First-principles data

1. Sc₂Rh₅Ge in Pbam: DFT-r2SCAN elastic constant (C44) 106 GPa, elastic constant (C55) 110 GPa, elastic constant (C66) 64.4 GPa
2. Mg₅Ga in Amm2: DFT-r2SCAN elastic constant (C44) 16.6 GPa, elastic constant (C55) 7.7 GPa, elastic constant (C66) 20.7 GPa